r²SCAN ΔSCF gives an In atom (with a share of the trapped electrons; neighbours O at 2.11, 2.15, 2.15, 2.26 and 2.47 Å; nearest metal Ga at 3.06 Å; 2.13 Å from the defect) at an O vacancy (charge 0; the missing O was bonded to 3 In and 1 Ga; nearest metals Ga at 1.6 Å, In at 2.1 Å, In at 2.3 Å, In at 2.6 Å and In at 3.2 Å) in amorphous In-Ga oxide (In:Ga = 1:1) (remark: not checked against measurements; a learned potential made the glass) an In 3d binding energy relative to the average for indium in the defect-free film of -0.32 eV.

LAK ΔSCF on r²SCAN geometries gives an In atom (with a share of the trapped electrons; neighbours O at 2.04, 2.20, 2.23 and 2.37 Å; nearest metal Zn at 2.94 Å; 2.05 Å from the defect) at an O vacancy holding one H (charge -1; as H on metal; the missing O was bonded to 3 In and 1 Zn; nearest metals In at 1.7 Å, Zn at 1.7 Å, In at 2.1 Å, In at 2.5 Å and Ga at 3.6 Å) in amorphous InGaZnO4 (remark: not checked against measurements; a learned potential made the glass; it may ionize in a larger cell; metals trap two of the electrons, and in HSE06 such forms are almost never as stable as charge +1; without the cell's charged background, about 0.2 eV higher per unit of positive charge) an In 3d binding energy relative to the average for indium in the defect-free film of -0.81 eV.

HSE06 ΔSCF on r²SCAN geometries gives an In atom (with a share of the trapped electrons; neighbours O at 2.05, 2.13 and 2.18 Å; nearest metal Ga at 2.58 Å; 2.48 Å from the defect) at an O vacancy holding one H (charge -1; as H on metal; the missing O was bonded to 3 In; nearest metals In at 1.8 Å, In at 2.3 Å, In at 2.5 Å, Zn at 2.9 Å and Ga at 3.0 Å) in amorphous In-Ga-Zn oxide (In:Ga:Zn = 2:3:1) (remark: not checked against measurements; a learned potential made the glass; metals trap two of the electrons, and in HSE06 such forms are almost never as stable as charge +1; without the cell's charged background, about 0.2 eV higher per unit of positive charge) an In 3d binding energy relative to the average for indium in the defect-free film of -0.51 eV.

r²SCAN ΔSCF gives an In atom (neighbours O at 2.07, 2.14, 2.19 and 2.24 Å; H at 1.89 Å; nearest metal Zn at 2.99 Å; 1.89 Å from the defect) at an O vacancy holding two H (charge +2; as one H on metal and a hydroxyl; the missing O was bonded to 4 In; nearest metals In at 2.2 Å, In at 2.2 Å, In at 2.5 Å, Zn at 3.0 Å and In at 3.1 Å) in non-crystalline In–Ga–Zn oxide with [In]:[Ga]:[Zn] = 2:1:3 (remark: not checked against measurements; a learned potential made the glass; includes a lasting rearrangement of the glass; without the cell's charged background, about 0.2 eV higher per unit of positive charge) an In 3d binding energy relative to the average for indium in the defect-free film of 0.13 eV.

r²SCAN ΔSCF predicts that an In atom (with a share of the trapped electrons; neighbours O at 2.16, 2.18 and 2.19 Å; nearest metal In at 3.20 Å; 1.82 Å from the defect) at an O vacancy (charge 0; the missing O was bonded to 4 In; nearest metals In at 1.8 Å, In at 2.0 Å, In at 2.4 Å, In at 2.7 Å and In at 3.9 Å) in amorphous In-Ga-Zn oxide (In:Ga:Zn = 10:1:1) (remark: not checked against measurements; a learned potential made the glass) has an In 3d binding energy relative to the average for indium in the defect-free film of -0.28 eV.

PBEsol ΔSCF on r²SCAN geometries predicts that a pair made of indium on the hafnium site and indium on the hafnium site in monoclinic hafnium oxide (charge 0, atom: In with 6 O at 2.08 to 2.31 Å, part of the defect) (remark: such values missed their lab check, which had only other elements) has an In 3d core-level shift with respect to In_Hf in the -1 charge state of 0.46 eV.

LAK ΔSCF on r²SCAN geometries gives an In atom (with a share of the trapped electrons; neighbours O at 2.13, 2.13, 2.28 and 2.31 Å; nearest metal In at 2.91 Å; 1.91 Å from the defect) at an O vacancy with one H 3.4 Å away (charge -1; as H on metal; the missing O was bonded to 2 In, 1 Ga and 1 Zn; the metals nearest to the vacant site are In at 1.9 Å, In at 1.9 Å, In at 2.5 Å, Zn at 2.5 Å and Ga at 3.3 Å) in non-crystalline In–Ga–Zn oxide with [In]:[Ga]:[Zn] = 3:1:1 (remark: not checked against measurements; a learned potential made the glass; metals trap two of the electrons, and in HSE06 such forms are almost never as stable as charge +1; without the cell's charged background, about 0.2 eV higher per unit of positive charge) an In 3d binding energy relative to the average for indium in the defect-free film of -0.25 eV.

LAK ΔSCF on r²SCAN geometries predicts that an In atom (neighbours O at 2.05, 2.11, 2.18 and 2.23 Å; H at 1.71 Å; nearest metal Ga at 3.21 Å; 1.71 Å from the defect) at an O vacancy holding one H (charge -1; as H on metal; the missing O was bonded to 2 In and 1 Ga; nearest metals In at 1.6 Å, Ga at 1.8 Å, In at 2.5 Å, Ga at 3.1 Å and Ga at 3.3 Å) in indium gallium oxide (amorphous, 1 In per 2 Ga) (remark: not checked against measurements; a learned potential made the glass; metals trap two of the electrons, and in HSE06 such forms are almost never as stable as charge +1; without the cell's charged background, about 0.2 eV higher per unit of positive charge) has an In 3d binding energy relative to the average for indium in the defect-free film of -0.69 eV.

r²SCAN ΔSCF predicts that the nearest metal to an H on metal at an O vacancy holding two H (charge 0) in indium gallium oxide (amorphous, 3 In per 1 Ga) (remark: not checked against measurements; a learned potential made the glass) has an In 3d BE shift vs. the defect-free film's In mean (average of 7 In sites) of -0.11 eV, an In 3d XPS binding-energy shift from the element's average in the defect-free film (lowest of 7 sites occupied by In) of -0.37 eV, an In 3d BE shift vs. the defect-free film's In mean (highest of 7 sites occupied by In) of 0.17 eV and a 1-sigma scatter of the In 3d core-electron binding energy shift (ΔCEBE) across 7 sites where the atom concerned is indium of 0.24 eV.

LAK ΔSCF on r²SCAN geometries predicts that an In atom (neighbours O at 2.04, 2.05, 2.10, 2.13 and 2.22 Å; nearest metal In at 3.12 Å) in indium zinc oxide (amorphous, 2 In per 1 Zn) (quenched, defect-free, sample ID 8) (remark: not checked against measurements; a learned potential made the glass) has an In 3d binding energy relative to the average for indium in the defect-free film of 0.33 eV.

LAK ΔSCF on r²SCAN geometries predicts that an In atom (neighbours O at 2.12, 2.13, 2.13, 2.17 and 2.18 Å; nearest metal Zn at 2.99 Å; 2.37 Å from the defect) at an O vacancy (charge +2; the missing O was bonded to 2 In and 1 Ga; nearest metals Ga at 2.1 Å, In at 2.4 Å, In at 2.4 Å, In at 3.5 Å and Ga at 3.7 Å) in non-crystalline In–Ga–Zn oxide with [In]:[Ga]:[Zn] = 3:2:1 (remark: not checked against measurements; a learned potential made the glass; without the cell's charged background, about 0.2 eV higher per unit of positive charge) has an In 3d binding energy relative to the average for indium in the defect-free film of 0.16 eV.

r²SCAN ΔSCF gives an In atom (neighbours O at 2.07, 2.10, 2.12, 2.21 and 2.22 Å; nearest metal Zn at 3.15 Å) in amorphous In-Ga-Zn oxide (In:Ga:Zn = 2:1:1) (defect-free, quenched sample 8) (remark: not checked against measurements; a learned potential made the glass) an In 3d binding energy relative to the average for indium in the defect-free film of -0.09 eV.

r²SCAN ΔSCF on HSE06 geometries predicts that an In atom (bonded to 5 O at 2.08 to 2.19 Å; 2.3 Å from the defect's centre; 1.3 Å into the amorphous In2O3 from the interface) at an O vacancy (charge +2; 2.6 Å into the amorphous In2O3 from the interface) in a stack of a-HfO2-coated a-In2O3 (remark: atoms' shifts narrowly missed their lab check; one small model of the interface; includes a wider rearrangement of the stack) has a ΔBE (In 3d, same atom, with defect minus without) of 0.55 eV.

r²SCAN ΔSCF predicts that an In atom (neighbours O at 2.11, 2.11, 2.17 and 2.22 Å; H at 1.77 Å; nearest metal Zn at 3.18 Å; 1.77 Å from the defect) at an O vacancy holding one H (charge -1; as H on metal; the missing O was bonded to 3 In; nearest metals In at 1.9 Å, In at 2.0 Å, In at 3.4 Å, In at 3.5 Å and Zn at 3.5 Å) in indium zinc oxide (amorphous, 5 In per 1 Zn) (remark: not checked against measurements; a learned potential made the glass; it may ionize in a larger cell; metals trap two of the electrons, and in HSE06 such forms are almost never as stable as charge +1; without the cell's charged background, about 0.2 eV higher per unit of positive charge) has an In 3d binding energy relative to the average for indium in the defect-free film of 0.15 eV.